Computed values

DFT (PBE) run on Au1 Ga1 Ge1 Te4 (I-4, No. 82) finished: formation enthalpy = -0.17 eV/atom
r2SCAN+SOC run on Ba1 Sc4 Si3 (P4/mmm, No. 123), Si_i^{0}, 32-atom supercell finished: density of states within about 0.4 eV of the Fermi energy = 0.549 states/eV per atom
HSE03 run on As3 Ga1 In2(100) surface (I-4m2, No. 119), 6.3-Å-thick slab finished: ionization energy = 5.14 eV
DFT (PBE) run on Fe3PtPdNi (Amm2) finished: total magnetic moment per atom = 1.65 μB/atom